First-principles data

formula, symmetry, functional, result
orthorhombic O4OsSr, Pbcm, r²SCAN, minimum Os–O interatomic distance 1.83 angstrom; minimum Sr–O interatomic distance 2.49 angstrom
rhombohedral Fe7V6, R-3m, r²SCAN, closest V–V contact distance 2.23 angstrom; closest Fe–Fe contact distance 2.34 angstrom; minimum V–Fe interatomic distance 2.61 angstrom
Pd5CuAu4, P4/mmm, r²SCAN, minimum Pd–Cu interatomic distance 2.59 angstrom; closest Au–Au contact distance 2.84 angstrom; minimum Pd–Au interatomic distance 2.84 angstrom
C6H6N2O4, Pc, r²SCAN+rVV10, minimum H–N interatomic distance 1.03 angstrom; minimum H–O interatomic distance 1.04 angstrom; minimum C–H interatomic distance 1.08 angstrom; minimum C–O interatomic distance 1.22 angstrom; minimum C–N interatomic distance 1.36 angstrom
monoclinic NiO6RuYb2, C2/m, r²SCAN+U, minimum Ru–O interatomic distance 1.96 angstrom; minimum Ni–O interatomic distance 2.01 angstrom; minimum Yb–O interatomic distance 2.23 angstrom
cubic BiSr4Te3, Pm-3m, r²SCAN+rVV10, minimum Sr–Bi interatomic distance 3.35 angstrom; minimum Sr–Te interatomic distance 3.35 angstrom
orthorhombic CuS2Y4, Cmcm, r²SCAN, minimum Y–S interatomic distance 2.72 angstrom; minimum Y–Cu interatomic distance 2.85 angstrom
trigonal Ga2Mg7, P-31m, r²SCAN, minimum Mg–Ga interatomic distance 2.97 angstrom; closest Mg–Mg contact distance 3.01 angstrom
monoclinic As6CuPd, C2/m, r²SCAN, closest As–As contact distance 2.47 angstrom; minimum Cu–As interatomic distance 2.50 angstrom; minimum Pd–As interatomic distance 2.53 angstrom
Mg2Al3Sn, R-3m, r²SCAN, closest Al–Al contact distance 2.66 angstrom; minimum Al–Sn interatomic distance 2.94 angstrom; minimum Mg–Al interatomic distance 3.12 angstrom
rhombohedral Ni2Sc3, R-3, r²SCAN, closest Ni–Ni contact distance 2.48 angstrom; minimum Sc–Ni interatomic distance 2.58 angstrom
monoclinic KNaO4Sb2, C2, r²SCAN, minimum Sb–O interatomic distance 1.97 angstrom; minimum Na–O interatomic distance 2.35 angstrom; minimum K–O interatomic distance 2.59 angstrom
orthorhombic AuSnTe3Y, Pnma, r²SCAN+rVV10, minimum Au–Te interatomic distance 2.67 angstrom; minimum Y–Te interatomic distance 3.04 angstrom; minimum Sn–Te interatomic distance 3.08 angstrom
triclinic Cl8H2RbRu, P-1, r²SCAN+rVV10, minimum H–Cl interatomic distance 1.31 angstrom; minimum Ru–Cl interatomic distance 2.28 angstrom; minimum Rb–Cl interatomic distance 3.47 angstrom
orthorhombic CrF5Mg, P212121, r²SCAN+U, minimum Cr–F interatomic distance 1.85 angstrom; minimum Mg–F interatomic distance 1.91 angstrom
orthorhombic Cr2GaS8V2, Imm2, r²SCAN, minimum Ga–S interatomic distance 2.29 angstrom; minimum V–S interatomic distance 2.30 angstrom; minimum Cr–S interatomic distance 2.34 angstrom
monoclinic C9H14ClN3O3, P21, r²SCAN+rVV10, minimum H–O interatomic distance 0.98 angstrom; minimum H–N interatomic distance 1.02 angstrom; minimum C–H interatomic distance 1.08 angstrom; minimum C–O interatomic distance 1.23 angstrom; minimum C–N interatomic distance 1.31 angstrom; minimum H–Cl interatomic distance 2.04 angstrom
triclinic B12FeH12, P-1, r²SCAN+rVV10, minimum B–H interatomic distance 1.19 angstrom; minimum Fe–H interatomic distance 1.99 angstrom
LaMgAl4, P6/mmm, r²SCAN, closest Al–Al contact distance 2.66 angstrom; minimum Mg–Al interatomic distance 3.02 angstrom; minimum La–Al interatomic distance 3.36 angstrom
monoclinic F6HgRbZn, C2/m, r²SCAN, minimum Zn–F interatomic distance 1.91 angstrom; minimum Hg–F interatomic distance 2.15 angstrom; minimum Rb–F interatomic distance 3.09 angstrom
rhombohedral AsO7Sc3, R3m, r²SCAN, minimum As–O interatomic distance 1.67 angstrom; minimum Sc–O interatomic distance 2.02 angstrom
orthorhombic As5Sc4Y, Immm, r²SCAN, minimum Sc–As interatomic distance 2.73 angstrom; minimum Y–As interatomic distance 2.78 angstrom
ZrCoSn, F-43m, r²SCAN, minimum Co–Sn interatomic distance 2.67 angstrom; minimum Zr–Co interatomic distance 2.67 angstrom
monoclinic Ca2Rh, C2/m, r²SCAN, closest Rh–Rh contact distance 2.64 angstrom; minimum Ca–Rh interatomic distance 2.84 angstrom
trigonal CuIr2O6, P321, r²SCAN+U, minimum Ir–O interatomic distance 1.95 angstrom; minimum Cu–O interatomic distance 1.96 angstrom
Li4MnFe3O8, C2/m, r²SCAN+U, minimum Mn–O interatomic distance 1.95 angstrom; minimum Fe–O interatomic distance 2.00 angstrom; minimum Li–O interatomic distance 2.07 angstrom
rhombohedral Br6K2RbTl, R3, r²SCAN+rVV10, minimum Tl–Br interatomic distance 2.76 angstrom; minimum K–Br interatomic distance 3.20 angstrom; minimum Rb–Br interatomic distance 3.26 angstrom
tetragonal Ca2InSi2, P4/mbm, r²SCAN, closest Si–Si contact distance 2.36 angstrom; minimum In–Si interatomic distance 2.87 angstrom; minimum Ca–Si interatomic distance 3.09 angstrom
cubic GaMn3N, Pm-3m, r²SCAN, minimum Mn–N interatomic distance 2.00 angstrom; minimum Mn–Ga interatomic distance 2.82 angstrom
triclinic Fe2Mn3O24P6Sn, P1, r²SCAN+U, minimum P–O interatomic distance 1.48 angstrom; minimum Mn–O interatomic distance 1.85 angstrom; minimum Sn–O interatomic distance 1.99 angstrom; minimum Fe–O interatomic distance 2.04 angstrom
tetragonal Al4FeGe2La2, I4/mmm, r²SCAN, minimum Fe–Al interatomic distance 2.48 angstrom; minimum Al–Ge interatomic distance 2.82 angstrom; minimum La–Ge interatomic distance 3.06 angstrom
orthorhombic In2La5Si, Pbam, r²SCAN, closest La–La contact distance 3.07 angstrom; minimum La–Si interatomic distance 3.07 angstrom; minimum La–In interatomic distance 3.32 angstrom